First-principles data

We ran PBEsol on cadmium incorporated on the magnesium sublattice (next to 4 In and 8 Mg) in ordered Mg3In0.5Al0.5 (P4/mmm, no. 123) (site fraction 1/24) and found that its energy of substitution is -0.03 eV. When ordered Sn4BiAs1.5P0.5 (Pm, no. 6) is calculated with HSE06, the calculated band gap is 0.00 eV. We ran HISS on CoIr2Ti4 (R-3m, no. 166) and found that its calculated band gap is 0.00 eV. When CdSrAsI (R-3m, no. 166) is calculated with rVV10, the K0 is 26 GPa. We ran HSE06 on the (10-10) surface of LiTl2TiCl6 (R-3) (4.0 Å film) and found that its calculated band gap is 2.90 eV. We ran r2SCAN on Y3CBi (10-10) (P63/mmc, no. 194) (11.7 Å thick layer) and found that its average DOS within approximately ±0.2 eV of the Fermi level is 0.804 states/eV per atom. When AlGa2In3P6 (Pm, no. 6) is calculated with HSE06, the calculated widest DOS gap near the Fermi level EF is 2.061 eV and the calculated E_gap (HOMO-LUMO) is 2.061 eV. When silicon incorporated on the tin sublattice in SnCuPdSc (F-43m, no. 216) (site fraction 1/8) is calculated with MACE-MPA-0 (machine-learned potential), the energy of substitution is 0.21 eV. We ran r2SCAN on Al6CuNiPt2 (11-20) (P3m1, no. 156) (4.1 Å thick layer) and found that its average distance from each atom to its closest neighbor is 2.480 angstrom, its film thickness t from the outermost nuclear positions is 2.184 angstrom and its minimum interatomic distance is 2.432 angstrom. We ran PBEsol on a neutral gallium monovacancy (site 5 of 5) in AlGa5InSb7 (Cm, no. 8) (42-site supercell, all Δμ = 0 relative to the elemental phases) (remark: doubtful) and found that its formation energy is 2.04 eV. When Mn2Ge (100) (I4/mmm, no. 139) (8.8 Å thick layer) is calculated with HSE06, the magnetic moment per atom is 2.72 μB per atom. When calcium incorporated on the strontium sublattice in Al4AgPt3Sr2 (P-4m2, no. 115) (site fraction 1/8) is calculated with r2SCAN, the a-axis lattice constant is 4.438 angstrom, the c is 10.18 angstrom, the average distance from the dopant site to its 16 nearest neighbors is 3.357 angstrom and the atomic volume change ΔΩ/Ω0 is -0.645 %. We ran PET-OMat-S (machine-learned potential) on Zn7S4Se3 (R3m, no. 160) and found that its shear modulus (VRH average) is 30.65 GPa, its Young's modulus (Voigt–Reuss–Hill average) is 79.04 GPa, its stiffness matrix element C11 is 105.7 GPa, its stiffness matrix element C12 is 45.93 GPa, its stiffness matrix element C13 is 33.88 GPa and its stiffness matrix element C33 is 123.8 GPa. We ran optB88-vdW on Ga2Pt4Sr (001) (P42/mnm, no. 136) (6.0 Å thick layer) (remark: doubtful: it includes the strain energy of another functional's geometry) and found that its surface energy is 1.61 J m-2. We ran HSE06 on InNaSe2 (R-3m, no. 166) and found that its calculated widest DOS gap near the Fermi level EF is 1.864 eV and its calculated E_gap (HOMO-LUMO) is 1.864 eV. We ran MACE-MPA-0 (machine-learned potential) on Al3IrTa2 (P63/mmc, no. 194) and found that its V/N is 15.6 Å³ per atom.